Simulation summary

Ba₂CaAg₂S₄ in C2/m, (010) face, 8.1 Å thin film / HSE12 / calculated bandgap: 2.17 eV
Cs₂CaClI₃ in Immm / HSE / calculated bandgap: 5.09 eV
LiAgSO₄ in I4̄ / HSE / calculated bandgap: 4.71 eV
KAuSe in Cmcm, (010) face, 4.1 Å thin film / HSE / calculated bandgap: 2.69 eV